crystal & space group & method & result \\
\hline
orthorhombic CaSb$_{2}$Sr$_{3}$ & Immm & r2SCAN+rVV10 & interband part of Im ε(ω) at a photon energy of 3 eV 17; interband part of Im ε(ω) at a photon energy of 5 eV 5.4 \\
hexagonal Ga$_{6}$La$_{2}$Sr & P6/mmm & DFT-r2SCAN & interband part of Im ε(ω) at a photon energy of 0.5 eV 30; interband part of Im ε(ω) at a photon energy of 0.75 eV 23; interband part of Im ε(ω) at a photon energy of 1 eV 21; interband part of Im ε(ω) at a photon energy of 1.25 eV 18; interband part of Im ε(ω) at a photon energy of 1.5 eV 23; interband part of Im ε(ω) at a photon energy of 2 eV 12 \\
Sc6Ni16Al7 & Fm-3m & DFT-r2SCAN & interband part of Im ε(ω) at a photon energy of 3 eV 12; interband part of Im ε(ω) at a photon energy of 5 eV 6.6 \\
Sc3NiAl5 & P-62m & DFT-r2SCAN & interband part of Im ε(ω) at a photon energy of 0.5 eV 45; interband part of Im ε(ω) at a photon energy of 0.75 eV 34; interband part of Im ε(ω) at a photon energy of 1 eV 28; interband part of Im ε(ω) at a photon energy of 1.25 eV 31; interband part of Im ε(ω) at a photon energy of 1.5 eV 28; interband part of Im ε(ω) at a photon energy of 2 eV 22 \\
monoclinic B$_{2}$La$_{4}$N$_{5}$ & C2/m & DFT-r2SCAN & interband part of Im ε(ω) at a photon energy of 0.5 eV 0.01; interband part of Im ε(ω) at a photon energy of 0.75 eV 1.2; interband part of Im ε(ω) at a photon energy of 1 eV 9.2; interband part of Im ε(ω) at a photon energy of 1.25 eV 5.5; interband part of Im ε(ω) at a photon energy of 1.5 eV 3.2; interband part of Im ε(ω) at a photon energy of 2 eV 3.0 \\
IrPt3Zn4 & P4/mmm & DFT-r2SCAN & interband part of Im ε(ω) at a photon energy of 0.5 eV 51; interband part of Im ε(ω) at a photon energy of 0.75 eV 37; interband part of Im ε(ω) at a photon energy of 1 eV 25; interband part of Im ε(ω) at a photon energy of 1.25 eV 18; interband part of Im ε(ω) at a photon energy of 1.5 eV 16; interband part of Im ε(ω) at a photon energy of 2 eV 14 \\
monoclinic Nb$_{2}$RhSi$_{2}$ & C2/m & DFT-r2SCAN & interband part of Im ε(ω) at a photon energy of 3 eV 16; interband part of Im ε(ω) at a photon energy of 5 eV 10 \\
tetragonal As$_{3}$La$_{2}$Y & I4/mmm & r2SCAN+rVV10 & interband part of Im ε(ω) at a photon energy of 0.5 eV 5.3; interband part of Im ε(ω) at a photon energy of 0.75 eV 9.6; interband part of Im ε(ω) at a photon energy of 1 eV 9.1; interband part of Im ε(ω) at a photon energy of 1.25 eV 9.0; interband part of Im ε(ω) at a photon energy of 1.5 eV 9.0; interband part of Im ε(ω) at a photon energy of 2 eV 8.7 \\